With r2SCAN-D4//ωB97X-D3(BJ), we obtain for the gas-phase dissociative ionization e⁻ + GaF3(PMe3) → GaF2(PMe3)⁺ + F + 2 e⁻ (remark: not checked against measurements) a thermodynamic threshold energy at 0 K of 11.78 eV. Calculations on an O atom (neighbours Ga at 1.85 Å (which has 4 O), Zn at 1.96 Å (4 O), In at 2.18 Å (5 O), Ga at 2.34 Å (4 O); 2.41 Å from the defect) at an O vacancy holding one H (charge +1; as H on metal; the missing O was bonded to 1 In, 1 Ga and 2 Zn; nearest metals Ga at 1.9 Å, Zn at 2.0 Å, In at 2.3 Å, Zn at 2.6 Å and Ga at 3.5 Å) in InGaZnO<sub>4</sub> in a low-density amorphous state at 5.53 g/cm³ with HSE06 on r2SCAN geometries (remark: such values missed their lab check; a learned potential made the glass) yield a ¹⁷O C_Q of -3.43 MHz and an electric-field-gradient (EFG) asymmetry η of 0.44. With PBE0-D3(BJ), we obtain for the gas-phase reaction CH2CHCHCCCH2 → CH2CHCCCCH2 + H a molar enthalpy of reaction at 298 K of 353.2 kJ/mol and a reaction entropy at 298 K and 1 bar of 125 J/(mol K). Calculations on the band of the Si-Cl stretch of Cl bonded to Si (mixed with the motion of the slab's own bonds; one mode per cell) at the reacting site before the step Cl* + H* → HCl(g) (at neighbouring atoms of two dimers in one row (Si-Cl and Sn-H)) on otherwise clean Si(001)-(2×1) surface (lateral cell size 2.4 nm²) with GGA-PBEsol yield a bond length averaged over the stretching bonds of 2.078 Å.